First-principles data

formula & space group & case & functional & remark & result & observed \\
\hline
ZrHfB$_4$ & P6/mmm, No. 191 & -3% (10-10) biaxial strain, out-of-plane dimension fixed & LDA & - & density of states within about 0.2 eV of the Fermi energy 0.096 states/eV per atom; ΔE vs. the undeformed cell 40.51 meV per atom; average in-plane stress (tensile positive) -23.90 GPa & - \\
K2MgCoH6 & P-3m1 & - & PBEsol & - & density of states within about 0.2 eV of the Fermi energy 0.287 states/eV per atom & - \\
Al$_2$PtHf$_6$ & P-62m, No. 189 & uniaxially strained by +0.8% along [1-100] & rev-vdW-DF2 & - & density of states within about 0.2 eV of the Fermi energy 0.883 states/eV per atom & - \\
NiCo3Ge3Si & R3 & -2.4% biaxial strain in the (10-10) plane & optPBE-vdW & - & density of states within about 0.2 eV of the Fermi energy 0.414 states/eV per atom & - \\
ZnFe$_2$RuC & P4/mmm, No. 123 & uniaxially strained by +2.4% along [001] & PBEsol & - & density of states within about 0.2 eV of the Fermi energy 0.685 states/eV per atom; spin polarization around the Fermi energy -46.02 %; max. atomic spin moment m$_s$ 1.878 Bohr magnetons; E$_{MCA}$ (positive: easy axis, negative: easy plane) 0.270 meV per atom; uniaxial magnetocrystalline anisotropy constant K$_u$ (positive for easy axis) 3.793 MJ/m³; atomic orbital magnetic moment (most magnetic element) 0.061 Bohr magnetons & - \\
PbFe & P6/mmm, No. 191 & parallel spins & optPBE-vdW & - & density of states within about 0.2 eV of the Fermi energy 0.734 states/eV per atom; spin polarization around the Fermi energy -27.45 %; max. atomic spin moment m$_s$ 2.425 Bohr magnetons & - \\
MnSi & P2$_1$3, No. 198 & constrained to the WSi lattice & vdW-DF-C09 & - & density of states within about 0.2 eV of the Fermi energy 0.482 states/eV per atom; spin polarization around the Fermi energy -34.45 %; max. atomic spin moment m$_s$ 2.219 Bohr magnetons & unstrained MnSi (B20, P213): ordered moment = 0.4 μB (for Mn, approximate, helical ordered state) \\
NiPt$_6$Os & P4/mmm, No. 123 & - & HSE06 & - & density of states within about 0.2 eV of the Fermi energy 0.602 states/eV per atom; spin polarization around the Fermi energy -7.04 %; max. atomic spin moment m$_s$ 0.994 Bohr magnetons & - \\
1T-PdTe$_2$ & - & +3% (10-10) biaxial strain, out-of-plane dimension fixed & r²SCAN+SOC & - & density of states within about 0.2 eV of the Fermi energy 0.472 states/eV per atom; average v$_F$ 5.445 10⁵ m/s; ΔE vs. the undeformed cell 13.73 meV per atom; average in-plane stress (tensile positive) 2.685 GPa & - \\
Ni$_2$PtMn & P4/mmm, No. 123 & - & r2SCAN & - & density of states within about 0.2 eV of the Fermi energy 0.481 states/eV per atom; spin polarization around the Fermi energy -24.71 %; Voigt–Reuss–Hill shear modulus 97.71 GPa; isotropic Young's modulus in the Voigt–Reuss–Hill (VRH) scheme 251.1 GPa; second-order elastic constant C$_{11}$ 275.3 GPa; second-order elastic constant C$_{12}$ 155.3 GPa & - \\
Sn$_2$AgSe$_3$ & Immm, No. 71 & +2% (001) biaxial strain, out-of-plane dimension fixed & PBEsol & - & density of states within about 0.2 eV of the Fermi energy 0.367 states/eV per atom; ΔE vs. the undeformed cell 8.307 meV per atom; average in-plane stress (tensile positive) 2.746 GPa & - \\
Co$_3$Ti$_3$GeSi$_2$ & P-6, No. 174 & uniaxially strained by -1.5% along [0001] & LDA & - & density of states within about 0.2 eV of the Fermi energy 0.855 states/eV per atom & - \\
TiNb5B3 & R3 & on the lattice of TiNb5C3 & r2SCAN & - & density of states within about 0.2 eV of the Fermi energy 0.546 states/eV per atom & - \\
Ge$_2$Te & Cmcm, No. 63 & - & r²SCAN+rVV10 & - & density of states within about 0.2 eV of the Fermi energy 0.110 states/eV per atom & - \\
HfTi$_3$CN$_3$ & P4/mmm, No. 123 & - & rVV10 & - & density of states within about 0.2 eV of the Fermi energy 0.395 states/eV per atom & - \\
V$_3$B$_4$ & Immm, No. 71 & uniaxially strained by -1.5% along [001] & EV93 & - & density of states within about 0.2 eV of the Fermi energy 0.406 states/eV per atom & - \\
Hf3VN & C2/m & - & mBEEF & - & density of states within about 0.2 eV of the Fermi energy 0.728 states/eV per atom & - \\
AgEuSeF & P4/nmm, No. 129 & - & PBEsol+SOC & doubtful: the average over energy may be far from the value at the Fermi level itself, and can even change the other way & density of states within about 0.2 eV of the Fermi energy 1.323 states/eV per atom & - \\
Ti5MoCo4 & P4/mmm & +2.25% biaxial strain in the (001) plane, other dimensions held & OFR2 & - & density of states within about 0.2 eV of the Fermi energy 1.034 states/eV per atom & - \\
NiCo$_5$Al$_2$ & I4/mmm, No. 139 & - & LDA & - & density of states within about 0.2 eV of the Fermi energy 1.534 states/eV per atom; spin polarization around the Fermi energy -50.99 %; max. atomic spin moment m$_s$ 1.155 Bohr magnetons; E$_{MCA}$ (positive: easy axis, negative: easy plane) -0.049 meV per atom; uniaxial magnetocrystalline anisotropy constant K$_u$ (positive for easy axis) -0.749 MJ/m³; atomic orbital magnetic moment (most magnetic element) 0.070 Bohr magnetons & - \\
Y$_2$O & I4$_1$/amd, No. 141 & - & PBEsol & - & density of states within about 0.2 eV of the Fermi energy 0.689 states/eV per atom & - \\
alpha-Fe$_2$O$_3$ & - & strained +2.25% in shear between [11-20] and [0001] & PBEsol & - & density of states within about 0.2 eV of the Fermi energy 0.760 states/eV per atom; spin polarization around the Fermi energy -97.39 %; max. atomic spin moment m$_s$ 0.938 Bohr magnetons & unstrained Fe2O3 (α, corundum, R-3c): ordered moment = 5 μB (for Fe) \\
CoZr$_2$As$_2$ & P6$_3$/mmc, No. 194 & - & MS-PBEl & - & density of states within about 0.2 eV of the Fermi energy 0.254 states/eV per atom; max. atomic spin moment m$_s$ 0.851 Bohr magnetons & - \\
CuCo$_2$Zr$_3$ & P4/mmm, No. 123 & -0.5% (001) biaxial strain & PBEsol & - & density of states within about 0.2 eV of the Fermi energy 0.981 states/eV per atom; ΔE vs. the undeformed cell 0.717 meV per atom; average in-plane stress (tensile positive) -0.912 GPa & - \\